Calculated properties

Q: What does LDA give for Cd2SnHgS2Te2 (Cm) (remark: doubtful: the cell and its end members may not have kept one structure)?
A: The energy of mixing from CdHgSTe and CdSnSTe in the Cm structure is 39.22 meV/atom.